Simulation summary

beta-gallia [C2/m, No. 12], C atom occupying an O lattice site, on the O site with 3 Ga neighbours at a mean 1.91 Å, net spin 1 μB at charge +3 and 0 μB at charge +2, in a metastable form at charge +2 by HSE06 (remark: it has rearranged away from the named sites; one charge is never the lowest (negative U); such energies were too low in their lab check) → vertical emission energy if radiative (electron capture at charge +3) 0.06 eV, vertical photoionization energy (electron release from charge +2) 3.27 eV
Nb(SH)2⁻ + SH channel of dissociative attachment to Nb(SH)3 in the gas phase by PBE0-D3(BJ)//ωB97X-D3(BJ) (remark: not checked against measurements; a ground state's spin is unsure; the neutral has a lower form) → thermochemical threshold energy at 0 K 2.05 eV
amorphous SiO2 slab bearing 4.1 OH per square nanometer of surface, band of the symmetric C-H stretch of CH3 bonded to Si (3 modes per cell) at the reacting site after the step O-H* + SiMe3(OEt) → O-SiMe3* + EtOH, 1.5 nm² cell by PBEsol (remark: not checked against measurements; one small patch, and a learned potential made the glass; the product may have lower forms) → infrared intensity (per cell, field normal to the surface) 2.0 km/mol
zinc telluride (ZnTe), Si atom occupying a Zn lattice site by HSE06 → highest stable charge 2 e
Si27C18O45H54 model of porous organosilicate glass (SiCOH) with two methyls for every three silicon atoms, reaction Si-CH3 + H2O → Si-OH + CH4 of one molecule with one Si-CH3 bond, at one 1.84 Å bond picked for a low product, with the attacked Si bonded to 3 O and 1 C, and the leaving C to 3 H and 1 Si at angles of 110°, 111° and 111° to the bond by PBE0-D3(BJ) on r2SCAN+rVV10 geometries (remark: not checked against measurements; the glass is a bond-switching model) → energy of the molecule beside the bond before it reacts (relative to the free gas and the empty glass) -0.14 eV
interstitial O in a stack of monoclinic ZrO2(010) sandwiched between TiN(001) electrodes, 4.1 Å inside the electrode from interface 1, 9.2×10¹³ per cm² by HSE06 (remark: one site in one model; the defect moves or rebonds away from this site; only metastable here; only its sign was checked against measurements) → shift of the electron barrier (positive if the effective work function rises) 0.04 eV
a-InZnO (In:Zn = 1:3), O atom (bonded to 3 In and 1 Zn; 3.95 Å from the defect) at an O vacancy holding one H (charge +1; as H on metal; the missing O was bonded to 3 In and 1 Zn; nearest metals Zn at 2.0 Å, In at 2.1 Å, In at 2.2 Å, In at 2.7 Å and Zn at 2.8 Å) by r2SCAN (remark: such values missed their lab check; a learned potential made the glass) → quadrupole coupling C_Q of ¹⁷O -4.08 MHz, field-gradient asymmetry η 0.72
tetragonal perovskite barium titanium oxide, Cr in an interstitial position by r2SCAN (remark: the perfect host is probably unstable at 0 K; a lower state may be missing) → local moment on the Cr atom (charge +4, in its PAW sphere) 1.70 μB, local moment on the Cr atom (charge +3, in its PAW sphere) 2.43 μB, local moment on the Cr atom (charge +2, in its PAW sphere) 3.09 μB
CCHCH2CHCCH2CH2CHO* + O* -> CCHCH2CCCH2CH2CHO* + OH* on Ru (0001) by rev-vdW-DF2 (remark: this method missed its lab check) → activation barrier from the separately adsorbed reactants 1.33 eV
gallium(III) arsenide (GaAs), O atom occupying an As lattice site, charge -1, O relaxed off the site, no free-carrier scattering, 1e20 defects/cm³ by r2SCAN + T-matrix and Boltzmann transport (remark: this method missed its lab check on dopants that give free carriers; the defect's scattering is probably a little low; rough, as a distortion around the defect is nearly unstable) → lattice thermal conductivity at 300 K (free paths limited by boundaries to 20 nm) 4.82 W/(m K), lattice thermal conductivity at 300 K (free paths limited by boundaries to 100 nm) 8.04 W/(m K), lattice thermal conductivity at 300 K (free paths limited by boundaries to 1000 nm) 10.7 W/(m K)
As substituting for Si at the coincidence interface of tetragonal MoSi2(110) with Ta-terminated WC-type TaN(0001), one solute atom per 0.71 nm², matched at 4:9 surface cells, rotated by 0.1°, TaN strained by 2.8% and 2.5% by r2SCAN (remark: not checked against measurements; an idealized interface, with no sites tried inside the TaN; the host has moments that may be an artifact; the conductor would break within itself first) → free-surface segregation energy from a substitutional site in bulk MoSi2 (negative if bound) (solute on the MoSi2 fracture surface) -1.02 eV
AbA-BcB-CaC-BcB stacked 4L WSe2, sites lettered from the bottom, anions in capitals by rev-vdW-DF2 (remark: not checked against measurements) → lattice constant (fixed at the lone layer's) 3.299 Å, interlayer binding energy (per interface) 22.45 meV/Å², electrostatic potential step (vacuum above minus below) -53.6 mV, out-of-plane 2D polarization (positive upward) -0.475 pC/m
MgF2(110) surface, reaction Mg* + 2 F* + 2 HCOOH(g) → Mg vacancy + Mg(HCOO)2(g) + 2 HF(g) at a top Mg atom (originally bonded to 5 F), 1.58 nm² cell by rev-vdW-DF2//r2SCAN+rVV10 (remark: r2SCAN+rVV10 missed its lab check on which materials etch) → overall reaction energy per atom removed 4.70 eV
Ti substituting for Si at the coincidence interface of C54 TiSi2(001) with Ta-terminated WC-type TaN(0001), one antisite atom per 1.38 nm², matched at 7:19 surface cells, rotated by 4.2°, TaN strained by -1.2% and -1.8%, with a the shortest axis and c the longest by RPBE (remark: the same calculation in r2SCAN missed its lab check; an idealized interface, with no sites tried inside the TaN; the conductor would break within itself first) → Rice-Wang change in the work of separation per antisite atom (negative if embrittling) (antisite atom on the TaN fracture surface) 0.49 eV
gaseous NbMe, name: methylniobium by CCSD(T)//ωB97X-D3(BJ) (remark: not checked against measurements; a ground state's spin is unsure) → adiabatic electron affinity 0.81 eV, anion vertical detachment energy 0.81 eV
Hf-doped rutile TiO2 (1 Hf replacing Ti in 8 formula units), (101) film clamped to the lattice of SnO2, space group P1, the ideal rutile cell's axes, single domain at 0 K and fixed strain by LDA (remark: the same calculation in r2SCAN+rVV10 missed its lab check; for one orientation of the dopants; the cell is polar, so this may be a frozen ferroelectric's response; undoped rutile TiO2 comes out much too soft) → lowest principal static permittivity 80.0, middle principal static permittivity 107, highest principal static permittivity 187
H-covered Si(001)-2×1, strained by −1.5% in its plane, neutral As atom on Si's site, 2.29 nm² cell by r2SCAN+rVV10 → mean length of the As atom's bonds to the host (in the sixth atomic layer) 2.41 Å, mean length of the As atom's bonds to the host (in the ninth atomic layer) 2.41 Å, mean length of the As atom's bonds to the host (in the top atomic layer, without that site's H) 2.42 Å
Ru2SrGe2 [I4/mmm, No. 139], r2SCAN structure by r2SCAN + SOC + Boltzmann transport with a constant mean free path (remark: the same calculation in r2SCAN missed its lab check; the mean Hall coefficient's sign depends on the scattering that is assumed) → ordinary weak-field Hall coefficient at 295 K (negative if electron-like) (field along a) -9.79 ×10⁻¹⁰ m³/C, ordinary weak-field Hall coefficient at 295 K (negative if electron-like) (field along c) 5.97 ×10⁻¹⁰ m³/C, ordinary weak-field Hall coefficient at 295 K (negative if electron-like) (averaged over directions) -4.54 ×10⁻¹⁰ m³/C
low-density a-InGaZnO4 model with ρ = 5.24 g·cm⁻³, O atom (bonded to 2 Ga and 1 Zn; 3.94 Å from the defect) at an O vacancy holding two H (charge +2; as one H on metal and a hydroxyl; the missing O was bonded to 2 In and 2 Zn; nearest metals Zn at 1.9 Å, Zn at 2.0 Å, In at 2.3 Å, In at 2.7 Å and Ga at 3.5 Å) by r2SCAN (remark: not checked against measurements; a learned potential made the glass; without the cell's charged background, about 0.2 eV higher per unit of positive charge; with the core hole its sign may differ) → initial-state O 1s binding-energy shift (relative to its element's mean in the defect-free film) -0.06 eV, initial-state O 1s binding-energy shift (relative to the same atom without the defect) 0.14 eV
lone lithium atom on a free-standing one-layer GaS membrane with one missing S atom in the top face, where it lands from above, in a periodic sheet of 63 atoms by HSE06+rVV10 on r2SCAN+rVV10 geometries → highest filled level relative to the vacuum (on the atom's side) -4.68 eV, lowest empty level relative to the vacuum (on the atom's side) -3.78 eV
nitrogen substituted on the oxygen site at the 180° domain wall on (100) in ferroelectric Pca2_1 Hf0.5Zr0.5O2, with the tetragonal pattern kept and the polar layers in register, cations ordered in planes that alternate along c, charge -1, defect at (0.25, 0.25, 0.25) of the non-polar parent's cell, 4-fold O site, one defect per 51 Å² of wall, wall moving with oxygen staying in its cation tetrahedron by r2SCAN+rVV10 (remark: not checked against measurements; the fixed cell favours places midway through a step; depends on the cell's width; uncorrected for its images' field, which can attract the wall) → barrier for the wall to step through the defect (easier direction) 0.329 eV, barrier for the wall to step through the defect (harder direction) 0.330 eV, highest overall climb for the wall to pass the defect (easier direction) 0.402 eV, highest overall climb for the wall to pass the defect (harder direction) 0.417 eV
gas-phase oxidative addition Mo(CH2CHCH2)Cp(CO) + H2 → MoH2(CH2CHCH2)Cp(CO) by ωB97X-D3(BJ) → Hirshfeld charge on the Mo in the first reactant 0.43 e, H-H distance (reacting bond in the second reactant) 0.76 Å, H-H Mayer bond order (reacting bond in the second reactant) 1.00
B2 BeRh, r2SCAN structure by r2SCAN + SOC + Boltzmann transport with a constant relaxation time (remark: the same calculation in r2SCAN missed its lab check on Hall coefficients for a constant mean free path) → ordinary weak-field Hall coefficient at 295 K (negative if electron-like) 1.13 ×10⁻¹⁰ m³/C
bare Mo(110), reaction Mo(PhEt)2 → C16H19Mo* + H* (by C-H scission; Mo(PhEt)2 = bis(ethylbenzene)molybdenum) at a full inhibitor layer of bis(dimethylamino)dimethylsilane (bound by SiMe2(NMe2)2 → SiC6H17N2* + ½ H2; 2.0 per nm²), 1.54 nm² cell by r2SCAN+rVV10 (remark: not checked against measurements; a structure isn't fully relaxed; the inhibitors move aside, over an unknown barrier) → transition-state energy (relative to the separated reactants) 0.60 eV, shift of the transition-state energy by the inhibitor (inhibited less uninhibited surface, each at its best site) 4.13 eV, reaction energy (from the separated reactants to the adsorbed products) -0.56 eV